CsCd4As3 in P4/mmm, #123
functional: r²SCAN+rVV10
gap slope with pressure: -13.0 meV/GPa
calculated gap slope with log volume: 0.41 eV
calculated least direct gap slope with log volume: 0.41 eV
hydrostatic bulk modulus: 32.0 GPa

Na2Li3CoO4 in Pnnm, #58
functional: r²SCAN+U
gap slope with pressure: 1.9 meV/GPa
calculated gap slope with log volume: -0.14 eV
calculated least direct gap slope with log volume: -0.15 eV
log moment slope with log volume: 0.03
hydrostatic bulk modulus: 75.8 GPa

Na3As in P6_3/mmc, #194
functional: r2SCAN
gap slope with pressure: 109 meV/GPa
calculated gap slope with log volume: -2.71 eV
calculated least direct gap slope with log volume: -2.71 eV
hydrostatic bulk modulus: 24.8 GPa
experiment: bulk modulus 24.5 GPa (α)

CaTi(PO4)2 in P-3m1, #164
functional: r2SCAN
gap slope with pressure: 26.2 meV/GPa
calculated gap slope with log volume: -2.36 eV
calculated least direct gap slope with log volume: -1.46 eV
hydrostatic bulk modulus: 90.2 GPa

BiB4O6(OH)3 in P-1, #2
functional: r²SCAN+rVV10
gap slope with pressure: 49.1 meV/GPa
calculated gap slope with log volume: -1.79 eV
calculated least direct gap slope with log volume: -2.03 eV
hydrostatic bulk modulus: 36.5 GPa

CrV(P2O7)2 in P1, #1
functional: r²SCAN+U
gap slope with pressure: -13.9 meV/GPa
calculated gap slope with log volume: 0.86 eV
calculated least direct gap slope with log volume: 2.10 eV
log moment slope with log volume: -0.01
hydrostatic bulk modulus: 62.3 GPa

tetragonal LaOF
functional: r2SCAN
gap slope with pressure: 13.8 meV/GPa
calculated gap slope with log volume: -1.58 eV
calculated least direct gap slope with log volume: -1.58 eV
hydrostatic bulk modulus: 114 GPa

wurtzite CoO in P6_3mc, #186
functional: r²SCAN+U
gap slope with pressure: 0.8 meV/GPa
calculated gap slope with log volume: -0.12 eV
calculated least direct gap slope with log volume: -0.12 eV
log moment slope with log volume: 0.18
hydrostatic bulk modulus: 144 GPa
experiment: CoO (Fm-3m): bulk modulus 190.5 GPa (isothermal, XRD compression)

sodalite-type Na4Ga3Ge3O12Cl
functional: r2SCAN
gap slope with pressure: 46.5 meV/GPa
calculated gap slope with log volume: -2.63 eV
calculated least direct gap slope with log volume: -2.63 eV
hydrostatic bulk modulus: 56.4 GPa

LaAu3F12 in R-3c, #167
functional: r2SCAN
gap slope with pressure: 26.7 meV/GPa
calculated gap slope with log volume: -0.76 eV
calculated least direct gap slope with log volume: -0.75 eV
hydrostatic bulk modulus: 28.5 GPa

InGaMo2O8 in P-3m1
functional: r²SCAN+U
gap slope with pressure: -270 meV/GPa
calculated gap slope with log volume: 9.53 eV
calculated least direct gap slope with log volume: 8.89 eV
hydrostatic bulk modulus: 35.4 GPa

Y2ScInS6 in R3
functional: r2SCAN
gap slope with pressure: 14.5 meV/GPa
calculated gap slope with log volume: -1.11 eV
calculated least direct gap slope with log volume: -1.99 eV
hydrostatic bulk modulus: 77.1 GPa

AuAsO2 in C2, #5
functional: r²SCAN+rVV10
gap slope with pressure: -123 meV/GPa
calculated gap slope with log volume: 4.34 eV
calculated least direct gap slope with log volume: 4.34 eV
hydrostatic bulk modulus: 35.3 GPa

AsPO4 in P2_1/m, #11
functional: r²SCAN+rVV10
gap slope with pressure: -79.3 meV/GPa
calculated gap slope with log volume: 2.85 eV
calculated least direct gap slope with log volume: 1.41 eV
hydrostatic bulk modulus: 36.0 GPa

AgCuScF6 in C2/c
functional: r2SCAN
gap slope with pressure: -74.3 meV/GPa
calculated gap slope with log volume: 2.73 eV
calculated least direct gap slope with log volume: 2.54 eV
log moment slope with log volume: 0.21
hydrostatic bulk modulus: 36.8 GPa

Ag8SF6 in R-3
functional: r2SCAN
gap slope with pressure: -2.6 meV/GPa
calculated gap slope with log volume: 0.19 eV
calculated least direct gap slope with log volume: -0.13 eV
hydrostatic bulk modulus: 72.5 GPa